Pd2RuY5 (space group Pbam) by DFT-r2SCAN → imaginary dielectric function ε2 (interband only) at 0.5 eV 73, imaginary dielectric function ε2 (interband only) at 0.75 eV 45, imaginary dielectric function ε2 (interband only) at 1 eV 34, imaginary dielectric function ε2 (interband only) at 1.25 eV 28, imaginary dielectric function ε2 (interband only) at 1.5 eV 22, imaginary dielectric function ε2 (interband only) at 2 eV 14
Y5NS4 (space group I4/mmm) by DFT-r2SCAN → imaginary dielectric function ε2 (interband only) at 3 eV 1.4, imaginary dielectric function ε2 (interband only) at 5 eV 4.7
Sn2Pd21P6 (space group Fm-3m) by DFT-r2SCAN → imaginary dielectric function ε2 (interband only) at 0.5 eV 106, imaginary dielectric function ε2 (interband only) at 0.75 eV 79, imaginary dielectric function ε2 (interband only) at 1 eV 53, imaginary dielectric function ε2 (interband only) at 1.25 eV 39, imaginary dielectric function ε2 (interband only) at 1.5 eV 25, imaginary dielectric function ε2 (interband only) at 2 eV 19
Ga3Cu2Hf2 (space group C2/m) by DFT-r2SCAN → imaginary dielectric function ε2 (interband only) at 0.5 eV 37, imaginary dielectric function ε2 (interband only) at 0.75 eV 34, imaginary dielectric function ε2 (interband only) at 1 eV 29, imaginary dielectric function ε2 (interband only) at 1.25 eV 25, imaginary dielectric function ε2 (interband only) at 1.5 eV 26, imaginary dielectric function ε2 (interband only) at 2 eV 20
full-Heusler AlCrRu2 by DFT-r2SCAN → imaginary dielectric function ε2 (interband only) at 0.5 eV 28, imaginary dielectric function ε2 (interband only) at 0.75 eV 12, imaginary dielectric function ε2 (interband only) at 1 eV 21, imaginary dielectric function ε2 (interband only) at 1.25 eV 27, imaginary dielectric function ε2 (interband only) at 1.5 eV 41, imaginary dielectric function ε2 (interband only) at 2 eV 44
MnBe12 (space group I4/mmm) by DFT-r2SCAN → imaginary dielectric function ε2 (interband only) at 0.5 eV 31, imaginary dielectric function ε2 (interband only) at 0.75 eV 27, imaginary dielectric function ε2 (interband only) at 1 eV 29, imaginary dielectric function ε2 (interband only) at 1.25 eV 28, imaginary dielectric function ε2 (interband only) at 1.5 eV 22, imaginary dielectric function ε2 (interband only) at 2 eV 17
AuCuSr2 (space group P21/m) by DFT-r2SCAN → imaginary dielectric function ε2 (interband only) at 3 eV 5.6, imaginary dielectric function ε2 (interband only) at 5 eV 2.5
Cu5Ni (space group C2/m) by DFT-r2SCAN → imaginary dielectric function ε2 (interband only) at 3 eV 9.0, imaginary dielectric function ε2 (interband only) at 5 eV 5.8
SnInAu6 (space group I4/mmm) by DFT-r2SCAN → imaginary dielectric function ε2 (interband only) at 0.5 eV 93, imaginary dielectric function ε2 (interband only) at 0.75 eV 32, imaginary dielectric function ε2 (interband only) at 1 eV 23, imaginary dielectric function ε2 (interband only) at 1.25 eV 23, imaginary dielectric function ε2 (interband only) at 1.5 eV 31, imaginary dielectric function ε2 (interband only) at 2 eV 15
In6MgBa2 (space group P-3m1) by DFT-r2SCAN → imaginary dielectric function ε2 (interband only) at 0.5 eV 113, imaginary dielectric function ε2 (interband only) at 0.75 eV 71, imaginary dielectric function ε2 (interband only) at 1 eV 37, imaginary dielectric function ε2 (interband only) at 1.25 eV 24, imaginary dielectric function ε2 (interband only) at 1.5 eV 23, imaginary dielectric function ε2 (interband only) at 2 eV 21
AuSb (space group Fm-3m) by DFT-r2SCAN → imaginary dielectric function ε2 (interband only) at 3 eV 7.0, imaginary dielectric function ε2 (interband only) at 5 eV 3.3
Mo5WTa6 (space group Immm) by DFT-r2SCAN → imaginary dielectric function ε2 (interband only) at 3 eV 19, imaginary dielectric function ε2 (interband only) at 5 eV 19